With r²SCAN+SOC, we obtain for Ga2NbV2 (P4/mbm) a calculated band gap of 0.00 eV.
Calculations on AtCl2I (P-1) with PET-MAD-S 1.6+D3(BJ) (machine-learned potential) yield a lowest optical phonon at the zone centre (negative if imaginary) of 28.18 cm⁻¹.
Calculations on AgF5Mg2 (Cmcm) (-2% (001) biaxial strain) with PBEsol yield an energy relative to the unstrained cell of 4.147 meV/atom and a mean in-plane stress, positive in tension of -2.699 GPa.
With PBEsol, we obtain for D1a Ni4W a density of 12.33 g/cm³, a mean distance to the nearest neighbour of 2.504 Å, a lattice constant a of 5.668 Å, a lattice constant c of 3.511 Å and a mean distance from the W site to its 12 nearest neighbours of 2.520 Å. Measurements on it find a = 5.74, c = 3.56 Å (D1a).
With TASK, we obtain for MnO6Pb2W (Fm-3m) a net magnetic moment of 0.50 μB/atom.
Calculations on Ti3Cu (Pm-3m) (-0.5% biaxial strain in the (110) plane) with rSCAN yield a density of states within about 0.2 eV of the Fermi level of 1.554 states/eV per atom and a mean Fermi velocity of 1.665 10⁵ m/s.
Calculations on AuCu2Li (I-4m2) with WC yield a density of states within about 0.2 eV of the Fermi level of 0.260 states/eV per atom and a mean Fermi velocity of 10.00 10⁵ m/s.
Calculations on AlB5N3P3 (Cm) with PET-OMAD-S (machine-learned potential) (remark: without LO-TO splitting) yield a highest zone-center phonon frequency of 1029 cm-1.
Calculations on AgAlGa2La (I-4m2) with BEEF-vdW yield a volume of 21.1 Å³/atom.
Calculations on Co2Ge2Nb (I4/mmm) with vdW-DF2 yield a density of states within about 0.2 eV of the Fermi level of 0.741 states/eV per atom.
With PET-OMat-S (machine-learned potential), we obtain for PdSSr (I41md) a lowest optical phonon at the zone centre (negative if imaginary) of 60.01 cm⁻¹.
Calculations on PdRu2Si2 (P4/mbm) with PET-OMat-S (machine-learned potential) yield a formation energy of -0.49 eV/atom.
With PBEsol, we obtain for CaAu2SiSe4 (I222) (remark: doubtful: it relaxed to a cell whose proportions differ from the given one's by over 8%) a hole mass (harmonic mean over directions) of 0.508 m_e.
With rev-vdW-DF2, we obtain for TeP2O6F2 (P-3) (+1% biaxial strain in the (0001) plane) an energy relative to the unstrained cell of 0.166 meV/atom and a mean in-plane stress, positive in tension of 0.457 GPa.
Calculations on SrZnIn3 (I4mm) with SevenNet-0 (machine-learned potential) yield a formation energy of -0.31 eV/atom.
With LDA, we obtain for AgMn2SnTe4 (I-42m) a net magnetic moment of 0.00 μB/atom.
With WC, we obtain for TaRh2Al5 (I4/mmm) (at 6 GPa) a density of states within about 0.2 eV of the Fermi level of 0.166 states/eV per atom.
Calculations on HgPbSe2 (Pmc21) with HSE06 yield an onset of strong absorption (10 per μm) of 2.474 eV, a reflectance at 589 nm of 27.53 %, a refractive index at 589 nm of 3.184, an extinction coefficient at 589 nm of 0.262, a refractive index at 193 nm of 1.609 and an extinction coefficient at 193 nm of 1.565.
Calculations on Fe4CoSn2 (R-3m) (at 12 GPa) with SCAN+rVV10 yield a density of states within about 0.2 eV of the Fermi level of 0.471 states/eV per atom, a spin polarisation near the Fermi level of -27.83 % and a largest spin moment on one atom of 2.728 μB.
Calculations on Li2Na2O2S2Ti (C2/m) (pressure: 8 GPa) with r2SCAN yield an onset of strong absorption (10 per μm) of 1.949 eV, a reflectance at 589 nm of 25.45 %, a refractive index at 589 nm of 2.818, an extinction coefficient at 589 nm of 0.737, a refractive index at 193 nm of 2.049 and an extinction coefficient at 193 nm of 1.215.
Calculations on Ca3Ga2O6 (I4/mmm) (-2% uniaxial deformation along [100]) with SCAN yield a calculated band gap of 2.16 eV.
With PBEsol, we obtain for Cs2PbTe2 (Ibam) (+2.4% biaxial strain in the (001) plane) (remark: doubtful) a hole mass (harmonic mean over directions) of 0.918 m_e.
Calculations on GdBi2O4Cl (P4/mmm) (-3% biaxial strain in the (001) plane) with HSE06 yield a net magnetic moment of 0.88 μB/atom.
With r2SCAN, we obtain for Cu2ZnSiO4 (C2/m) a formation energy of -1.64 eV/atom.